Q: What does ωB97M-V without VV10//ωB97X-D3(BJ) give for gaseous RuOBr (name: bromooxoruthenium) (remark: not checked against measurements; a ground state's spin is unsure)?
A: The mean static electronic polarizability is 9.53 Å³.

Q: What does DFT (PBEsol) give for an adsorbed Co monomer at a type-B step (triangular microfacet) on Al(111) (remark: the same calculation in r2SCAN+rVV10 missed its lab check on metal adatoms; the adatom is metastable, as it's lower once it enters or rearranges the surface)?
A: The adsorption energy at the step's foot, from the free atom (negative if bound) is -5.687 eV.

Q: What does DFT (PBEsol) give for the asymmetric 50° grain boundary (1 2 -5)/(-1 1 -4) in Os2Al3-type Ru2Al3 (remark: not checked against measurements)?
A: The grain boundary energy is 1.73 J/m².

Q: What does r²SCAN ΔSCF on r²SCAN+rVV10 geometries give for a Si atom (in Cl3Si; bonded to 3 Cl, and to Si of the surface) of reacted SiCl4 (split into Cl3Si (on Si) and Cl (on Si)) on Si(100)-p(2×2) (clean, buckled dimers) (coverage 0.85 × 10¹⁴ cm⁻²) (remark: its lab check passed, but had no case like this; other products may be lower)?
A: The core-level Si 2p3/2 binding energy (from the vacuum level of the adsorbate-free surface, calibrated to one measured line) is 107.37 eV, the core-level Si 2p3/2 binding-energy shift (relative to the substrate's own line) is 3.13 eV, the initial-state part of the Si 2p3/2 shift (relative to the substrate's own line) is 2.17 eV and the final-state (screening) part of the Si 2p3/2 shift (relative to the substrate's own line) is 0.96 eV.